Computed values

When a GaN channel with a Zn0.9Ge0.1O1.1 dielectric is calculated with r2SCAN with hybrid band edges (remark: a learned potential made the glass), the valence band offset (GaN relative to Zn0.9Ge0.1O1.1) is 0.496 eV.

We ran r2SCAN with HSE06 band edges on NbV in contact with Al2O3 (remark: a learned potential made the glass; doubtful) and found that its ΦBp is 4.651 eV.

When a 4H-SiC channel with an Y0.6Be0.4O1.11N0.12 dielectric is calculated with r2SCAN with hybrid band edges (remark: a learned potential made the glass), the valence band offset (4H-SiC relative to Y0.6Be0.4O1.11N0.12) is 1.584 eV.

When largely disordered Cd in contact with ZrO2, with 2 O/nm² at the interface is calculated with r2SCAN with HSE06 band edges (remark: a learned potential made the glass; doubtful), the ΦBp is 3.446 eV.

When a 4H-SiC channel with a Si0.8P0.2O2.1 dielectric is calculated with r2SCAN with hybrid band edges (remark: a learned potential made the glass), the valence band offset (4H-SiC relative to Si0.8P0.2O2.1) is 2.484 eV.

When Co3Si on amorphous HfO2 is calculated with r2SCAN with HSE06 band edges (remark: a learned potential made the glass; doubtful), the ΦBp is 3.519 eV.

We ran r2SCAN with HSE06 band edges on La3Sc in contact with ZrO2 (remark: a learned potential made the glass; doubtful) and found that its ΦBp is 4.327 eV.

When NbTi on amorphous HfO2 is calculated with r2SCAN with HSE06 band edges (remark: a learned potential made the glass; doubtful), the ΦBp is 4.226 eV.